Q: What does r²SCAN on HSE06 geometries give for a vacancy on the N sublattice (VN) in α-gallium nitride (charge +2, spin 1/2, about C3v symmetry, nucleus: Ga with 4 N at 1.93 to 2.00 Å, 5.3 Å from the atom with the most spin, mean of 3 alike) (remark: this charge is never the stable one; rough, as it's sensitive to the k-mesh; the isotropic part lacks core polarization; in a test radical the isotropic part was over 25% off the all-electron value)?
A: The isotropic hf interaction constant a of ⁶⁹Ga is 20.6 MHz and the Ga-69 dipolar hyperfine constant A_dip (A∥ = A_iso + 2A_dip) is 1.33 MHz.